First-principles data

| Crystal | Case | Functional | Remark | Result |
|---|---|---|---|---|
| Cl-modified Si(100) (1.7 Cl atoms/nm² added to the clean p(2×2) buckled-dimer surface) | recoil ejection of Cl from the surface, primary knock-on atom Cl in the topmost position, 1 Cl–Si bond to the slab, directed along the normal toward vacuum, 1.18 nm² cell, 0 K | RPBE on r2SCAN geometries | the same calculation in r2SCAN missed its lab check on differences between elements' cohesive energies | frozen-atom removal energy (to take neutral Cl far away with every atom frozen) 3.86 eV |
| rearranged form of bare monoclinic HfO2(001) | recoil ejection of O from the surface, outermost surface O, 2-fold coordinated to Hf, kicked straight out along the normal, lateral cell area 1.06 nm², 0 K | RPBE on r2SCAN geometries | not checked against measurements | frozen-atom removal energy (to take neutral O far away with every atom frozen) 9.10 eV |
| bare α-quartz SiO2(0001), closed by siloxane bridges | recoil ejection of O from the surface, kick 25° from the outward normal at a random open azimuth to the O atom, which has 2 O-Si bonds to the surface and is outermost, 1.44 nm² cell at 0 K | HSE06 on r2SCAN geometries | not checked against measurements | frozen-atom removal energy (to take neutral O far away with every atom frozen) 8.78 eV |
| initially bare Cu(111), then modified (added H: 6.1 per nm²) | recoil ejection of H from the surface, kick along the outward normal to the H atom, which has 3 H-Cu bonds to the surface and is outermost, 0.66 nm² cell at 0 K | PBEsol on r2SCAN geometries | the same calculation in r2SCAN missed its lab check on differences between elements' cohesive energies | frozen-atom removal energy (to take neutral H far away with every atom frozen) 2.81 eV |
| Si0.5Ge0.5(100)-(2×1), with one H on each dimer atom, then modified (H replaced by F: 1.6 per nm²) | recoil ejection of SiF from the surface, recoil group: whole SiF, direction: outward normal, Si-Ge bonds to surface: 3, depth of group's Si below highest atom: 1.53 Å, cell: 1.22 nm², temperature: 0 K | r2SCAN+rVV10 on r2SCAN geometries | not checked against measurements | frozen-atom removal energy (to take neutral SiF far away with every atom frozen) 6.03 eV |
| bare anatase TiO2(101) | recoil ejection of O from the surface, kick along the outward normal to the O atom, which has 3 O-Ti bonds to the surface and lies 0.64 Å below the highest atom, 1.16 nm² cell at 0 K | PBEsol on r2SCAN geometries | not checked against measurements | frozen-atom removal energy (to take neutral O far away with every atom frozen) 9.16 eV |
| rearranged form of amorphous Si3N4 with F and NH | recoil ejection of H from the surface, kick along the outward normal to the H atom, which has 1 H-N bond to the surface and is outermost, 1.16 nm² cell at 0 K | r2SCAN+rVV10 on r2SCAN geometries | not checked against measurements; a learned potential made the glass | frozen-atom removal energy (to take neutral H far away with every atom frozen) 5.08 eV |
| clean W(110) + 4.7 Cl/nm² | recoil ejection of Cl from the surface, outermost surface Cl, 3-fold coordinated to W, kicked straight out along the normal, lateral cell area 0.85 nm², 0 K | r2SCAN meta-GGA | this method missed its lab check on differences between elements' cohesive energies | frozen-atom removal energy (to take neutral Cl far away with every atom frozen) 4.26 eV |
| hydroxylated monoclinic ZrO2(-111), with 4.5 bridging OH per nm² | recoil ejection of OH from the surface, kick along the outward normal to the group OH as a whole, which has 2 O-Zr bonds to the surface and whose O lies 0.39 Å below the highest atom, 1.33 nm² cell at 0 K | PBEsol on r2SCAN geometries | not checked against measurements | frozen-atom removal energy (to take neutral OH far away with every atom frozen) 5.89 eV |